## amorphous HfO₂ with 6.7 OH/nm², reaction O-[C3H9Si]* + ZrCl4 → O-ZrCl3* + [C3H9Si]Cl at a full inhibitor layer of (dimethylamino)trimethylsilane (bound by SiMe3(NMe2) + H* → SiC3H9* + C2H7N; 2.5 per nm²), surface cell area 1.19 nm², p = 10 Pa
transition-state theory on rev-vdW-DF2//r2SCAN+rVV10 results
remark: not checked against measurements; one patch of a glass that a learned potential made; with estimated vibrations
log10 of the net rate per site in s⁻¹ at 150 °C, ignoring competing reactions: -5.3
log10 of the net rate per site in s⁻¹ at 250 °C, ignoring competing reactions: -4.6
log10 of the net rate per site in s⁻¹ at 350 °C, ignoring competing reactions: -4.0